First-principles data

With LAK on r2SCAN geometries, we obtain for a Ga atom (neighbours O at 1.82, 1.84, 1.88 and 1.89 Å; nearest metal In at 2.79 Å; 4.7 Å from the defect) at an O vacancy (charge +1; the missing O was bonded to 3 In and 1 Ga; nearest metals In at 2.0 Å, In at 2.3 Å, In at 2.5 Å, Ga at 2.7 Å and Zn at 3.5 Å) in underdense amorphous InGaZnO4 of density 4.75 g/cm³ (remark: a learned potential made the glass; this form is never the stable one in HSE06) a local s spin magnetization inside the PAW sphere of 0.004 electrons, a p component of the local spin magnetization in the PAW sphere of 0.003 electrons and a local d spin magnetization in the PAW sphere of 0.001 electrons.